DFT results

As measured, Te2SeO7 (Pmn21) has a density of 4.85 g/cm³ (X-ray diffraction). Calculations on Te2SeO7 [Pmn21] with r2SCAN+rVV10 yield a density of 4.92 g/cm3, an energy above the lowest-energy combination of other phases of 37 meV per atom and an E_coh of 3.70 eV/atom.
With r2SCAN+rVV10, we obtain for zinc-blende AlP a G-modulus of 51 GPa and a Young's modulus E of 129 GPa.